Simulation summary

PET-OMat-S (machine-learned potential) predicts that CuTi$_5$ (No. 65) (remark: without LO-TO splitting) has a highest phonon wavenumber at q = 0 (without LO–TO splitting) of 260 1/cm.